At the PET-OMAD-S (machine-learned potential) level, Sc5AlN6 (P-3m1) shows a G$_{VRH}$ of 155.0 GPa, an isotropic Young's modulus in the Voigt–Reuss–Hill (VRH) scheme of 370.6 GPa, a single-crystal elastic constant C11 of 419.5 GPa, a single-crystal elastic constant C12 of 98.57 GPa, a single-crystal elastic constant C13 of 88.89 GPa and a single-crystal elastic constant C33 of 432.1 GPa.